Compound	Symmetry	Theory	Calculated energy gap [eV]	experiment
BaLuAgTe3	#63	hybrid DFT (HSE06)	1.34	-
Ca2TeS	P63/mmc	hybrid DFT (HSE06)	2.12	-
Ta2Fe3GaAs	#160	hybrid DFT (HSE06)	1.67	-
kilchoanite (tricalcium disilicate)	-	hybrid DFT (HSE06)	6.43	-
Rb3Al2H3F6	#176	hybrid DFT (HSE06)	5.11	-
CaLaPTe	R3m	HSE06+D3	1.21	-
K12Ti12PoS29	P1	r2SCANh	1.72	-
Sr3PtHf2O9	#14	DFT (r2SCAN)	2.84	-
CoRuPd	#166	DFT (r2SCAN)	0.00	-
GaNb3O6	#182	DFT (r2SCAN)	0.98	-
Si7C7F	#164	hybrid DFT (HSE06)	2.23	-
SrSnSe2	R-3m	r2SCAN+rVV10	1.33	-
Cd4PoSe3	#121	hybrid DFT (HSE06)	1.02	-
Mg2Sn3Se6S2	#198	hybrid DFT (HSE06)	1.51	-
Ti4Sb2Se3S8	P3	hybrid DFT (HSE06)	0.00	-
zinc metaphosphate (ZnP2O6)	#15	hybrid DFT (HSE06)	6.84	-
BiSbS3	#62	HSE06+D3	1.61	-
KNaSr4Ti4Ta2N12	#129	DFT (r2SCAN)	0.64	-
disodium disilicate (Na2Si2O5)	#56	DFT (r2SCAN)	5.22	-
KZr2Se4	#11	r2SCAN+rVV10	0.00	-
LS2 (Li2Si2O5)	#60	DD-r2SCANH	9.82	-
KIr4GaAl2Ge	#129	hybrid DFT (HSE06)	0.00	-
IrTaO4	#109	hybrid DFT (HSE06)	2.52	-
CuZn2Si4BN8	#31	hybrid DFT (HSE06)	3.85	-
CaScGaO4	#62	hybrid DFT (HSE06)	5.27	-
zinc orthosilicate (Zn2SiO4)	#122	evGW0	6.08	Zn2SiO4 (willemite, R-3): band gap = 5.4 eV
Ba2Ta5O9	#123	DFT (r2SCAN)	0.00	-
LaTaOF6	#4	hybrid DFT (HSE06)	6.73	-
CaMg4O5	#166	hybrid DFT (HSE06)	6.02	-
Ba3MgZn2O6	#151	hybrid DFT (HSE06)	4.21	-
BaAgScSe3	#63	DFT (r2SCAN)	1.22	-
Sr7PdSn8O24	#99	r2SCANh	2.83	-